Computed values

[ωB97M-V/SMD//B3LYP-D4 with no outer waters] [Al(NCS)(H2O)5]²⁺ dissolved in water, octahedral, singlet, ligand bound by 1 N; ligand, in any protonation state: thiocyanate: Wiberg bond order of the Al–N bond to the ligand = 0.50, smallest Wiberg bond order among the Al–OH2 bonds = 0.35, largest Wiberg index between aluminum and any aqua ligand = 0.37